Simulation summary

NH$_{4}$BF$_{4}$ (F$\bar{4}$3m) by r²SCAN+rVV10 → density 1.87 g/cm³, energy above competing phases 16 meV/atom, cohesive energy 4.29 eV/atom [experiment: NH4BF4 (orthorhombic, Pnma): density = 1.851 g/cm³]
Fe$_{3}$Pt$_{2}$Al (Cmmm) by r²SCAN+rVV10 → highest plasma frequency of any direction 6.08 eV, excess of the majority spin's squared plasma frequency over the minority's 21.3 eV²
Na$_{3}$PO$_{4}$ (Pnma) by DFT (r2SCAN) → calculated least direct gap 4.92 eV
RbTaMoO$_{6}$ (P4$_{1}$) by r²SCAN, quasi-harmonic to first order → thermal expansion along c at 300 K by r2SCAN -10.7 10⁻⁶/K